Computed values

YInAlN3 (Cm)
functional: DFT (r2SCAN)
E_f: -1.09 eV atom⁻¹

ordered In0.4Ga0.6As(100) (No. 44), 4.2 Å film
functional: MACE-MPA-0 (machine-learned potential)
surface energy σ: 0.44 J m⁻²

Li4AgF5 (No. 12), neutral Li_i, 30-atom cell, from the pure elements
functional: DFT (r2SCAN)
remark: doubtful: it includes the strain energy of another functional's geometry
formation energy E_f: 0.51 eV

CoNiAl2(110) (No. 123), 6.0 Å film
functional: RPBE
density of states N(E) averaged over approximately EF ± 0.2 eV: 0.669 states/eV per atom